First-principles data

With DFT-r2SCAN, we obtain for La3PdCu3 in Imm2 a bulk modulus of 53 GPa. Calculations on C14H10Cl4 in P21, No. 4 with r²SCAN+rVV10 yield a bulk modulus of 10 GPa. With DFT-r2SCAN, we obtain for FeLaN3 in P-1, No. 2 a bulk modulus of 112 GPa. Calculations on olivine-type lithium manganese arsenate with r²SCAN+U yield a bulk modulus of 83 GPa.